{"compound": "CoNi3S4", "space_group": "P-43m", "method": "PET-OMat-S (machine-learned potential)", "K_0 [GPa]": 42}
{"compound": "B3Sb2As", "space_group": "P3m1", "method": "DFT (LDA)", "reciprocal of the direction-averaged inverse hole effective mass [m0]": 0.223}
{"compound": "Ti3WN6", "space_group": "Cmc21", "method": "DFT-PBEsol", "reciprocal of the direction-averaged inverse hole effective mass [m0]": 1.167}
{"compound": "InZrN2", "space_group": "R-3m", "method": "DFT-PBEsol", "V/N [A^3/atom]": 12.5}
{"compound": "Ga7AlTe2Se6", "space_group": "P3m1", "system": "+1% uniaxial strain along [1-100]", "method": "AK13", "conduction-band effective mass [m0]": 0.60}
{"compound": "ordered Sn0.8Ge0.2Te", "space_group": "I4", "system": "(001) in-plane biaxial strain of +2%", "method": "PET-OMAD-S (machine-learned potential)", "V/N [A^3/atom]": 31.2}
{"compound": "LaZr7Si8", "space_group": "Cm", "method": "DFT-PBEsol", "D(E) averaged from about 0.4 eV below to about 0.4 eV above E_F [states/eV per atom]": 0.385}
{"compound": "Ag3NbS2Se2", "space_group": "Cmm2", "method": "DFT-HSE06", "computed band-gap energy [eV]": 2.37}
{"compound": "IrAlCl6", "space_group": "C2/m", "method": "DFT-HSE06", "computed band-gap energy [eV]": 3.65}
{"compound": "Li2HgSiSTe3", "space_group": "Cm", "method": "DFT-HSE06", "V/N [A^3/atom]": 27.8}
{"compound": "MgCr3VSe8", "space_group": "R3m", "system": "on the lattice of MgCr3VS8", "method": "DFT-HSE06", "max. atomic spin moment m_s [μ_B]": 3.003}
{"compound": "carbon dioxide", "space_group": "P42/mnm", "method": "HSE06+D3", "volumetric mass density [g/cm3]": 1.609, "mean distance to the closest neighbouring atom [Å]": 1.162, "unit-cell parameter c [Å]": 4.826, "shortest distance between carbon and a neighbouring atom [Å]": 1.162, "measured": "CO2 (dry ice, Pa-3): density = 1.563 g/cm³"}
{"compound": "MnRu2As", "space_group": "P4/mmm", "system": "spins 120° spiral", "method": "DFT-PBEsol", "mean distance to the closest neighbouring atom [Å]": 2.585}
{"compound": "mercury monoxide", "space_group": "R3m", "system": "fixed CdO cell", "method": "DFT-r2SCAN", "reflectance at 589 nm [%]": 20.76, "n at 589 nm": 2.264, "extinction coefficient k at 589 nm": 0.880, "n at 193 nm": 1.795, "extinction coefficient k at 193 nm": 0.459, "measured": "unstrained HgO (montroydite, Pnma): refractive index = 2.5 (at 589 nm)"}
{"compound": "Ca2Co2O5", "space_group": "P4/mmm", "method": "DFT-r2SCAN", "remark": "not the ground state; doubtful", "D(E) averaged from about 0.2 eV below to about 0.2 eV above E_F [states/eV per atom]": 0.720, "spin polarisation in the vicinity of the Fermi level [%]": -58.92, "max. atomic spin moment m_s [μ_B]": 2.258}
{"compound": "Ta3Cr5", "space_group": "P4/mmm", "method": "DFT-r2SCAN", "formation energy per atom [eV atom⁻¹]": 0.17}